| compound | system | functional | remark | formation energy at the electrode's Fermi level (against double hcp La and hcp Hf) [eV] |
|---|---|---|---|---|
| La at Hf's lattice site in an m-HfO$_{2}$(010) stack between TiN(001) electrodes, excess O 3.7 nm⁻² | 2.8 Å from the outer electrode plane, interface 1, nearest neighbours 6 O, 9.4×10¹³ per cm² | HSE06 | one site in one model; a hybrid's energy for a metal is a doubtful reference; not checked against measurements | 0.26 |